Computed values

ordered In0.25Ga0.75P0.5Sb0.5 [P-4m2], -3% biaxial strain in the (001) plane, other dimensions held / LDA / calculated electronic band gap 0.30 eV
Ag4TiTe4 [I-42m], -4.5% biaxial strain in the (110) plane / BLYP / calculated electronic band gap 0.80 eV
Lu2InGaN4 [Amm2] / HSE06 / calculated electronic band gap 1.85 eV
TiW2Pt [Ama2] / r²SCAN / calculated electronic band gap 0.00 eV
ZrRuZn2 [P4/mmm], on the lattice of ZrRuAu2 / PBEsol / calculated electronic band gap 0.00 eV
Sn2ReMoS8 [P3m1] / r2SCAN+rVV10 / calculated electronic band gap 0.00 eV
Mg5ZnTe6 [P31m] / r2SCANh / calculated electronic band gap 3.37 eV
AuSbS2 [Pm] / rev-vdW-DF2 / calculated electronic band gap 0.30 eV
ordered Ba0.5Sr0.5O2 [Cmmm], +0.5% biaxial strain in the (100) plane / HSE06 / calculated electronic band gap 4.23 eV
TiVW [P3m1] / HSE06 / calculated electronic band gap 0.00 eV
Pb2HgSn3Se6 [C2/m], -2% uniaxial strain along [010] / ωB97X / calculated electronic band gap 4.26 eV
Li2Pb2Se3 [C2/m] / r²SCAN / calculated electronic band gap 0.89 eV
Y6InAgZn4 [I4/mmm] / r²SCAN / calculated electronic band gap 0.00 eV
GaBNP [P3m1], at 6 GPa / r2SCANh / calculated electronic band gap 1.48 eV
La2Ni8PtSi [Immm] / HSE06 / calculated electronic band gap 0.00 eV
Hf2SnS4Se2 [P-3m1], +1.8% shear strain between [0001] and [1-100] / LDA / calculated electronic band gap 0.39 eV
Ti3In [Pm-3n] / mBEEF / calculated electronic band gap 0.00 eV
SrAgI2Br [C2] / HSE06 / calculated electronic band gap 3.60 eV
Li2AgCu2 [I4/mmm] / BEEF-vdW / calculated electronic band gap 0.00 eV
CsAuCdTe2 [Cmme] / r2SCAN+D3(BJ) / calculated electronic band gap 2.14 eV
CSi7 [Amm2] / rSCAN / calculated electronic band gap 0.00 eV
hexagonal BaBr2 [P-62m] / rSCAN / calculated electronic band gap 4.26 eV
TaCo2In [Fm-3m] / PBEsol / calculated electronic band gap 0.00 eV
Ge3Si5 [I-42m] / HISS / calculated electronic band gap 1.29 eV